Calculated properties

[PBEsol] N diffusion along the Σ3 (112)[1-10] symmetric tilt grain boundary in fcc Ir (remark: the same calculation in r2SCAN missed its lab check): solute segregation energy from the preferred site in bulk iridium (negative for binding) = -0.83 eV